DFT results

Within DFT (r2SCAN), a N substitutional on C (N_C) (site 2 of 2) in Al2 C3 Zr5 in C2/m, #12 (1 out of 9) is found to have a near-Fermi-level density of states (DOS, window half-width ≈ 0.4 eV) of 0.290 states/eV per atom.